Simulation summary

Calculations on carbon substituting for silicon (C(Si)) in hexagonal vanadium disilicide (VSi2) in P6_222 with r²SCAN (remark: not checked against measurements) yield an E_f − E_f,min for C sites, Si-rich limit bounded by zero native defect formation energy of 2.40 eV.